Calculated properties

We ran r2SCAN on PdSb2O6 in P-31m and found that its average atomic basin volume of palladium from Bader analysis is 15.1 Å^3, its average atomic basin volume of antimony from Bader analysis is 9.1 Å^3 and its average atomic basin volume of oxygen from Bader analysis is 12.9 Å^3.

When Ag₃Al₄ in Imm2 is calculated with r2SCAN, the average atomic basin volume of silver from Bader analysis is 19.8 Å^3 and the average atomic basin volume of aluminum from Bader analysis is 13.8 Å^3.

When MgIrSb in F-43m is calculated with r2SCAN, the average atomic basin volume of magnesium from Bader analysis is 5.8 Å^3, the average atomic basin volume of iridium from Bader analysis is 29.2 Å^3 and the average atomic basin volume of antimony from Bader analysis is 25.1 Å^3.

We ran r2SCAN on Fe₂Ir₃Zn in P4/mmm and found that its average atomic basin volume of iron from Bader analysis is 9.2 Å^3, its average atomic basin volume of iridium from Bader analysis is 17.8 Å^3 and its average atomic basin volume of zinc from Bader analysis is 9.8 Å^3.